Task: estimate the RPBE//rev-vdW-DF2 result for the reaction CH3OH* → CH2OH* + H* on Ir(111) precovered with 1.9 hfac per nm² (1.61 nm² cell, hfac: hexafluoroacetylacetonate) (remark: the reactant is unbound in this method, so this means little).
Answer: barrier height from the adsorbed reactant to the transition state 0.97 eV

Q: What does optB88-vdW//rev-vdW-DF2 give for the reaction SiCl4* → SiCl3* + Cl* on Si-terminated CoSi2(111) precovered with 1.8 PF3 per nm² (1.12 nm² cell) (remark: the same calculation in rev-vdW-DF2 missed its lab check on clean surfaces' barriers)?
A: The barrier height from the adsorbed reactant to the transition state is 1.32 eV, the E_a,app (from the gas-phase reactant) is 0.68 eV and the transition-state destabilization relative to the clean surface, both energies referenced to the gas (positive = less stable) is 0.05 eV.

Q: What does r2SCAN+rVV10//rev-vdW-DF2 give for Al(N(CH3)2)(CH3)2(ads) → Al(CH3)2(ads) + N(CH3)2(ads) on D0₂₃ ZrAl3(110) (Al-terminated) (remark: the same calculation in rev-vdW-DF2 missed its lab check)?
A: The barrier height from the adsorbed reactant to the transition state is 1.10 eV and the E_a,app (from the gas-phase reactant) is -1.11 eV.

Q: What does RPBE//rev-vdW-DF2 give for the reaction Rh(hfac)(CO)2* → Rh(CF3C(O)CC(CF3)O)(CO)2* + H* on Rh(211) precovered with 4.5 Si per nm² (1.78 nm² cell, hfac: hexafluoroacetylacetonate)?
A: The barrier height from the adsorbed reactant to the transition state is 0.97 eV and the E_a,app (from the gas-phase reactant) is 0.56 eV.

Task: estimate the RPBE//rev-vdW-DF2 result for the reaction Hf(CH3O)(MeCp)(CH3)* → Hf(MeCp)(CH3)* + CH3O* on Hf/N-terminated HfN(100).
Answer: barrier height from the adsorbed reactant to the transition state 1.12 eV

Q: What does optB88-vdW//rev-vdW-DF2 give for the reaction dmap* → CH3CHCH2N(CH3)CH3* + O* on Al/Cu-terminated θ-CuAl2(101) (dmap: 1-dimethylamino-2-propoxide) (remark: the same calculation in rev-vdW-DF2 missed its lab check; the barrier may be too low, as DFT didn't follow the whole path)?
A: The barrier height from the adsorbed reactant to the transition state is 1.12 eV.

Task: estimate the RPBE//rev-vdW-DF2 result for the reaction Ni(CH2CHCH2)(Cp)* → Ni(Cp)* + CH2CHCH2* on Al/Ni-terminated NiAl(110) precovered with 10.7 H per nm² (surface cell area 0.94 nm²) (remark: DFT didn't follow the whole path; the reactant is unbound in this method, so this means little).
Answer: barrier height from the adsorbed reactant to the transition state 1.04 eV

Task: estimate the optB88-vdW//rev-vdW-DF2 result for the reaction SiBr2N(CH3)2* → N(CH3)2* + SiBr2* on Si-terminated Mo5Si3(110) (remark: the same calculation in rev-vdW-DF2 missed its lab check).
Answer: barrier height from the adsorbed reactant to the transition state 0.57 eV

Q: What does optB88-vdW//rev-vdW-DF2 give for the reaction CF* → C* + F* on Ru(0001) precovered with 3.9 CN per nm² (1.02 nm² cell) (remark: the same calculation in rev-vdW-DF2 missed its lab check on clean surfaces' barriers)?
A: The barrier height from the adsorbed reactant to the transition state is 1.15 eV, the activation energy of the reverse reaction from the separately adsorbed products is 1.08 eV and the transition-state destabilization relative to the clean surface, both energies referenced to the gas (positive = less stable) is 0.48 eV.

Q: What does rev-vdW-DF2 give for the loss of one O atom from adsorbed MoOCl3 to the Mo(110) surface, leaving MoCl3* and O*, at an aluminum precoverage of 14.3 atoms per nm² (surface cell area 1.12 nm²) (remark: this method missed its lab check on clean surfaces' barriers; it may split as it lands; further bonds break past the saddle)?
A: The barrier height from the adsorbed reactant to the transition state is 0.30 eV.

Task: estimate the r2SCAN+rVV10//rev-vdW-DF2 result for the reaction Sc(MeCp)3* → Sc(cyclo[C(CH2)CHCHCHCH])(MeCp)2* + H* on Al/Sc-terminated Al3Sc(111) precovered with 6.9 CH3 per nm² (2.03 nm² cell) (remark: the same calculation in rev-vdW-DF2 missed its lab check on clean surfaces' barriers; the surface itself rearranges; the layer rearranges into a higher form than its reference, and a lower one may exist).
Answer: barrier height from the adsorbed reactant to the transition state 1.47 eV and E_a,app (from the gas-phase reactant) 0.84 eV

Task: estimate the RPBE//rev-vdW-DF2 result for the reaction AlH(CH3)2Cl* → Al(CH3)2Cl* + H* on Al-terminated Al3Ta(110).
Answer: barrier height from the adsorbed reactant to the transition state 0.72 eV

Q: What does rev-vdW-DF2 give for the reaction [CH3][N]1[SiH]2[N]([CH3])[C]12[CH3]* → cyclo[C(CH3)N(CH3)SiHN(CH3)]* on Ni/Si-terminated NiSi(010) (axes b < a < c) (remark: this method missed its lab check; a pose with a barely broken bond is lower; it probably has a faster way to split; an earlier saddle may be higher; further bonds break past the saddle; the top lies below the separated reactants or products)?
A: The barrier height from the adsorbed reactant to the transition state is -0.02 eV.

Q: What does rev-vdW-DF2 give for the reaction SiH3Cl* → SiH3* + Cl* on Ru/Si-terminated CsCl-type RuSi(110) precovered with 3.1 PF3 per nm² (0.97 nm² cell) (remark: this method missed its lab check on clean surfaces' barriers; it may split as it lands; the barrier may be too high, as the path starts above the reactants' lowest state)?
A: The barrier height from the adsorbed reactant to the transition state is 0.70 eV.

Task: estimate the rev-vdW-DF2 result for the Al(C2H5)I2* → Al(C2H5)I* + I* step on a η2-CuAl(001) slab with Al/Cu termination, Miller indices referred to axes b < c < a (remark: this method missed its lab check).
Answer: barrier height from the adsorbed reactant to the transition state 0.27 eV and E_a,app (from the gas-phase reactant) -2.06 eV

Task: estimate the rev-vdW-DF2 result for the reaction CH3CH2CH2CH* → CH3CH2CH2C* + H* on Mo/Si-terminated tetragonal MoSi2(110) (remark: this method missed its lab check).
Answer: barrier height from the adsorbed reactant to the transition state 0.24 eV

Task: estimate the optB88-vdW//rev-vdW-DF2 result for the reaction Hf(CH3O)(MeCp)(CH3)* → Hf(CH3O)(CH3)* + (MeCp)* on Si-terminated HfSi(210) (axes b < c < a) (remark: the same calculation in rev-vdW-DF2 missed its lab check; the barrier may be too low, as DFT didn't follow the whole path; a much lower path may exist).
Answer: barrier height from the adsorbed reactant to the transition state 1.83 eV

Task: estimate the rev-vdW-DF2 result for the reaction AlH3(N(CH3)3)* → AlH3* + N(CH3)3* on Al/Co-terminated CoAl(110) precovered with 14.3 Al per nm² (surface cell area 0.91 nm²) (remark: this method missed its lab check on clean surfaces' barriers).
Answer: barrier height from the adsorbed reactant to the transition state 0.72 eV and E_a,app (from the gas-phase reactant) -1.00 eV

Q: What does r2SCAN+rVV10//rev-vdW-DF2 give for the reaction Ru(acac)2(CO)2* → Ru(CH3C(O)CHC(CH2)O)(acac)(CO)2* + H* on Al/Ru-terminated RuAl(110) (acac: acetylacetonate) (remark: the same calculation in rev-vdW-DF2 missed its lab check; the slab's lower magnetic state isn't used)?
A: The barrier height from the adsorbed reactant to the transition state is 0.06 eV and the E_a,app (from the gas-phase reactant) is -3.63 eV.

Q: What does optB88-vdW//rev-vdW-DF2 give for NH2* → NH* + H* on the Sc/Si-terminated ScSi(010) surface (lattice constants c < a < b) (remark: the same calculation in rev-vdW-DF2 missed its lab check)?
A: The barrier height from the adsorbed reactant to the transition state is 1.96 eV.

Q: What does rev-vdW-DF2 give for decomposition of SiH2I2* to SiHI2* + H* on Co/Si-terminated CoSi(100) preloaded with 1.9 (EtCp)/nm² (surface cell area 1.56 nm²) (remark: this method missed its lab check on clean surfaces' barriers; it may split as it lands)?
A: The barrier height from the adsorbed reactant to the transition state is 0.22 eV.

Q: What does r2SCAN+rVV10//rev-vdW-DF2 give for the surface reaction CpAl(CH3CH(CH2)CH3)2(ads) → Al(CH3CH(CH2)CH3)2(ads) + Cp(ads) on Al/Ir-terminated IrAl(110) (remark: the same calculation in rev-vdW-DF2 missed its lab check; an adsorbate's ring lies on the surface, and has nearly left its metal)?
A: The barrier height from the adsorbed reactant to the transition state is 0.55 eV.

Task: estimate the RPBE//rev-vdW-DF2 result for the reaction Si3H8* → SiH3SiH2SiH2* + H* on Si-terminated MnP-type RhSi(011) (axes b < a < c) precovered with 4.4 PF3 per nm² (surface cell area 1.58 nm²) (remark: it may split as it lands; the saddle has no imaginary mode on a rigid slab; the reactant is unbound in this method, so this means little).
Answer: barrier height from the adsorbed reactant to the transition state 0.78 eV

Q: What does r2SCAN+rVV10//rev-vdW-DF2 give for *CH3N → *CH3 + *N on Ni2Al3(10-11) (Al-terminated) (remark: the same calculation in rev-vdW-DF2 missed its lab check)?
A: The barrier height from the adsorbed reactant to the transition state is 1.53 eV.